First-principles data

| Formula | Space group | Case | Functional | Remark | Result |
|---|---|---|---|---|---|
| hexagonal Br$_{2}$PPbSc | No. 187 | - | rVV10 | - | ΔE$_{f}$ -0.79 eV/atom |
| rhombohedral AlGa$_{2}$InSb$_{4}$ | No. 160 | uniaxial strain ∥ [0001]: -3% | DFT-PBEsol | - | calculated bandgap energy 0.00 eV |
| trigonal AgAl$_{6}$CoCu$_{2}$ | No. 156 | uniaxial strain ∥ [0001]: -0.8% | DFT-PBEsol | doubtful | strain energy 0.734 meV/atom |
| Ba2HfTiSe6 | P-3m1 | +3% uniaxial strain along [0001] | DFT-PBEsol | - | D(E) averaged from about 0.2 eV below to about 0.2 eV above E$_{F}$ 0.261 states/eV per atom; strain energy 6.039 meV/atom; uniaxial stress σ (positive in tension) 2.519 GPa |
| rhombohedral AsSb$_{3}$ | No. 166 | (0001) in-plane biaxial strain of +3% | DFT-PBE | - | strain energy 14.85 meV/atom; mean biaxial stress (tension positive) 2.534 GPa |
| rhombohedral Ag$_{2}$Cu$_{3}$In$_{2}$Ni | No. 160 | P = 3 GPa | vdW-DF-cx | - | average volume per atom 14.9 Å³ per atom |
| orthorhombic BiO$_{6}$Sn$_{2}$Ta | No. 25 | - | DFT-r2SCAN | doubtful | hole eff. mass (directional harmonic avg.) 0.736 m0 |
| monoclinic F$_{6}$LaY | No. 10 | - | PET-MAD-S 1.6 (machine-learned potential) | - | ΔE$_{f}$ -4.42 eV/atom |
| cubic GeHfNi | No. 216 | - | DFT-PBEsol | - | min. optical phonon freq. at Γ (imag. as negative) 199.8 1/cm |
| monoclinic O$_{4}$SiSn | No. 4 | - | DFT (LDA) | - | electron effective mass m* 0.53 m0 |
| tetragonal HfO$_{4}$Zr | No. 115 | (001) in-plane biaxial strain of -1.6% | SevenNet-0+D3(BJ) (machine-learned potential) | - | strain energy 9.446 meV/atom; mean biaxial stress (tension positive) -8.453 GPa |
| tetragonal BiKO$_{6}$Zr$_{2}$ | No. 123 | - | DFT-PBE | - | ρ 6.086 g/cm³; mean nearest-neighbour distance 2.239 Å; lattice parameter along the a axis 4.155 Å; c 8.321 Å; average distance from the Bi site to its 12 nearest neighbors 2.817 Å |
| LiBa2ReO6 | Fm-3m | on the lattice of LiSr2ReO6 | DFT-r2SCAN | - | isotropic Poisson ratio (VRH) 0.301; longitudinal sound velocity v$_{l}$ (polycrystalline) 5.650 km/s; transverse elastic wave velocity in the polycrystal 3.016 km/s; elastic Debye temperature θ$_{D}$ 437.1 K |
| tetragonal HgLi$_{4}$Na$_{2}$Pb | No. 123 | (001) in-plane biaxial strain of -0.8% | PET-OMAD-S (machine-learned potential) | - | average volume per atom 20.2 Å³ per atom |
| tetragonal C$_{3}$TaTiV | No. 107 | (001) in-plane biaxial strain of +1.6% | DFT-PBE | - | D(E) averaged from about 0.2 eV below to about 0.2 eV above E$_{F}$ 0.446 states/eV per atom; strain energy 10.82 meV/atom; mean biaxial stress (tension positive) 10.10 GPa |
| Ni3Au3Sn2 | Pm | -0.5% biaxial strain in the (001) plane | DFT-PBEsol | - | strain energy 0.152 meV/atom; mean biaxial stress (tension positive) -0.296 GPa |